DFT results

Crystal; System; Method; Remark; A_iso(¹¹⁵In) [MHz]; Smallest-magnitude principal value of the ¹¹⁵In hyperfine tensor [MHz]; Principal hyperfine parameter A_ii of ¹¹⁵In (second largest in magnitude) [MHz]; Principal ¹¹⁵In hyperfine coupling constant of greatest magnitude [MHz]
InGaZnO4 in a low-density amorphous state at 5.24 g/cm³; "In atom (neighbours O at 2.07, 2.11, 2.22, 2.22 and 2.29 Å; nearest metal Ga at 2.79 Å; 5.17 Å from the defect) at an O vacancy (charge +1; the missing O was bonded to 1 In, 1 Ga and 1 Zn; nearest metals Ga at 1.6 Å, Zn at 2.4 Å, In at 3.3 Å, Zn at 3.3 Å and Zn at 3.4 Å)"; HSE06 on r2SCAN geometries; "not checked against measurements; a learned potential made the glass; this method's Ga and In couplings were 30 to 70% too small in two measured radicals; the isotropic part lacks core polarization; this form is never the stable one in HSE06"; 50.3; 49.6; 49.7; 51.7